Computed values

According to DD-PBE0, interstitial molecular O2 in amorphous In-Ga-Zn-O with In:Ga:Zn of 2:1:2 (adjacent to a void, where the charge 0 state is a triplet O2 molecule with no metal bound to either O) (remark: a learned potential made the glass; not checked against measurements, and a related check on crystals missed; one site in one model) has a transition level below conduction band (-1/-2) of 1.40 eV.
According to DD-RSH-CAM, Li-site Al in rhombohedral LiNbO3 (R3c) has a transition level below conduction band (+2/+1) of 1.02 eV.
At the HSE06 (relaxed in HSE06) level, H_i defect in amorphous In-Ga-Sn oxide, cation ratio In:Ga:Sn = 4:1:1 (sample #2, 155 atoms) (remark: a learned potential made the glass; not checked against measurements; the RPA puts such levels lower in energy) shows a transition level below conduction band (+1/-1, between each charge's most stable site, counting only the hydride at -1) of -1.07 eV and a transition level below conduction band (+1/-1, between each charge's most stable site) of -0.48 eV.
At the DD-PBE0 level, Cl on O's site in amorphous Ga-Zn oxide (Ga:Zn = 1:1) (at an O site originally bonded to Ga at 1.85 Å, Ga at 1.89 Å, Zn at 1.97 Å) (remark: a learned potential made the glass; not checked against measurements; one site in one model; one of its charges may have a lower form; includes a lasting rearrangement of the glass) shows a transition level below conduction band (+1/-1) of 0.22 eV.
At the DD-PBE0 level, N_O in amorphous Ga-Zn oxide (Ga:Zn = 2:1) (nearest neighbors of the original O atom: Ga (1.94 Å), Zn (1.97 Å), Zn (1.98 Å), Ga (2.13 Å)) (remark: a learned potential made the glass; not checked against measurements, and a related check on crystals missed; one site in one model; includes a lasting rearrangement of the glass) shows a transition level below conduction band (+1/-1) of 2.26 eV and a transition level above valence band (+1/-1) of 2.17 eV.
At the DD-PBE0 level, H_i defect in amorphous In-Sn-Zn oxide, cation ratio In:Sn:Zn = 4:1:1 (sample #1, 150 atoms) (remark: a learned potential made the glass; not checked against measurements) shows a transition level below conduction band (+1/-1, between each charge's most stable site, counting only the hydride at -1) of -0.90 eV and a transition level below conduction band (+1/-1, between each charge's most stable site) of -0.55 eV.
At the HISS level, O_i defect in amorphous In-Ga-Zn oxide, cation ratio In:Ga:Zn = 2:3:1 (site adopting a peroxide structure at charge 0, where one O sits 1.90 Å from Ga and 2.16 Å from In, and the other 1.94 Å from Ga and 2.18 Å from Zn) (remark: a learned potential made the glass; not checked against measurements, and a related check on crystals missed; one site in one model; includes a lasting rearrangement of the glass) shows a transition level below conduction band (0/-2) of 1.79 eV and a transition level above valence band (0/-2) of 1.77 eV.
According to DFT (r2SCAN), N_O in amorphous Ga-Zn oxide (Ga:Zn = 1:2) (O site, d(O–Ga) = 1.89, 1.95 Å and d(O–Zn) = 2.09, 2.15 Å in the pristine structure) (remark: a learned potential made the glass; not checked against measurements, and a related check on crystals missed; the RPA puts such levels lower in energy; one site in one model; may include the glass's own relaxation) has a transition level below conduction band (+1/-1) of 0.63 eV.
At the DD-PBE0 level, substitutional Cl at the O site in low-density amorphous InGaZnO4 (ρ = 5.24 g/cm³) (O site, d(O–Ga) = 1.86, 1.90 Å and d(O–Zn) = 2.03, 2.27 Å in the pristine structure) (remark: a learned potential made the glass; not checked against measurements; one site in one model; one of its charges may have a lower form; the ion has left its site, so it's more like an interstitial near a neutral vacancy; it settled at another place or with other bonds; includes a lasting rearrangement of the glass; a lower form of another sort isn't counted) shows a transition level below conduction band (+1/-1) of 0.02 eV.
At the HSE06 (relaxed in HSE06) level, the Cl_O defect in a-In-Ga-Zn-O with a cation ratio of In:Ga:Zn = 1:1:2 (on O site, pre-defect bond distances 1.88 Å to Ga and 2.02/2.07/2.08 Å to Zn) (remark: a learned potential made the glass; not checked against measurements; one site in one model; one of its charges may have a lower form; may include the glass's own relaxation) shows a transition level below conduction band (+1/-1) of -1.28 eV.
At the DFT (r2SCAN) level, amorphous indium germanium oxide (In:Ge = 5:1 in atomic ratio) with interstitial hydrogen (sample #1, 155 atoms) (remark: a learned potential made the glass; not checked against measurements; the RPA puts such levels lower in energy) shows a transition level below conduction band (+1/-1, between each charge's most stable site, counting only the hydride at -1) of -1.31 eV.
According to HSE06 (relaxed in HSE06), O_i defect in amorphous In-Ga-Zn oxide, cation ratio In:Ga:Zn = 2:1:1 (where, in charge state 0, a peroxide bond joins an O lying 2.01 Å from Ga and 2.18 Å from In to an O lying 2.20, 2.21 and 2.60 Å from three In atoms) (remark: a learned potential made the glass; not checked against measurements, and a related check on crystals missed; the RPA puts such levels lower in energy; one site in one model; includes a lasting rearrangement of the glass) has a transition level below conduction band (0/-2) of 0.85 eV.
According to hybrid DFT (HSE06), amorphous indium niobium oxide (In:Nb = 5:1 in atomic ratio) with interstitial hydrogen (avg. over sites) (remark: a learned potential made the glass; not checked against measurements; the RPA puts such levels lower in energy; single trapped electrons weren't searched, and may be lower in hybrids) has a transition level below conduction band (+1/-1, counting only the hydride at -1) of -0.80 eV.
According to r2SCAN+rVV10, Sn on B's site beside O on N's site in free-standing monolayer h-BN (remark: the conduction band edge is a weakly bound state; such values missed their lab check) has a transition level below conduction band (+1/0) of 5.71 eV and a transition level below conduction band (0/-1) of 0.64 eV.
At the DD-PBE0 level, oxygen vacancy in amorphous SnO2 (avg. over sites) (remark: a learned potential made the glass; not checked against measurements; some of its traps are shallow in r2SCAN, and may ionise in a larger cell; at some sites another trap is over 1 eV lower) shows a transition level below conduction band (+2/0) of -0.43 eV, a transition level below conduction band (+2/0, after any downhill hop at each charge) of -0.53 eV and a transition level below conduction band (+2/0, with both charges kept at one site) of -0.11 eV.
At the hybrid DFT (HSE06) level, Mo-site Au in 2H-MoS2 (P6_3/mmc) (remark: spin-orbit coupling matters here, and is left out; less sure for a partly filled d or f shell) shows a transition level below conduction band (0/-1) of 0.65 eV.
At the HISS level, amorphous indium gallium oxide (In:Ga = 1:1 in atomic ratio) with interstitial oxygen (at a site where it relaxes in charge state 0 to a peroxide ion, with O–In bonds of 2.26, 2.31 and 2.41 Å on one O and 2.16 and 2.30 Å on the other) (remark: a learned potential made the glass; not checked against measurements, and a related check on crystals missed; a single hole may be bound too weakly; one site in one model; a lower form of another sort isn't counted) shows a transition level below conduction band (0/-1) of 0.81 eV, a transition level below conduction band (-1/-2) of 2.13 eV, a transition level above valence band (0/-1) of 2.75 eV and a transition level above valence band (-1/-2) of 1.44 eV.
At the HSE06 (relaxed in HSE06) level, F on O's site in amorphous In-Ga oxide (In:Ga = 1:5) (at an O site originally bonded to Ga at 1.84 Å, Ga at 1.84 Å, Ga at 1.92 Å) (remark: a learned potential made the glass; not checked against measurements; one site in one model; one of its charges may have a lower form; it settled at another place or with other bonds; includes a lasting rearrangement of the glass) shows a transition level below conduction band (+1/-1) of -0.52 eV.